Calculated properties

Formula & Space group & System & Theory & Remark & Result \\
\hline
CdPbSn2Be2Se6 & No. 6 & - & PET-OMat-S (machine-learned potential) & - & Voigt–Reuss–Hill shear modulus 11.13 GPa; Young's modulus (Voigt–Reuss–Hill average) 29.48 GPa; highest Gamma-point phonon wavenumber of the calculated cell 510.5 cm-1; PbSnBeSe3–CdSnBeSe3 mixing energy (P21/m endmembers as reference) 3.519 meV atom⁻¹; isotropic Poisson ratio (VRH) 0.324; vL (polycrystal) 2.837 km/s \\
ordered Rb0.75K0.25CO & No. 38 & - & WC & doubtful & directional harmonic mean hole mass ⟨1/mh*⟩⁻¹ 2.757 m0 \\
TiFe2Co5 & No. 139 & - & PET-OMat-S (machine-learned potential) & - & mean atomic volume 12 Å³/atom \\
BaFe2Al9 & P6/mmm & neutral B interstitial, 24-atom cell & r²SCAN & - & maximum displacement of a host atom from its unrelaxed position 0.452 Å \\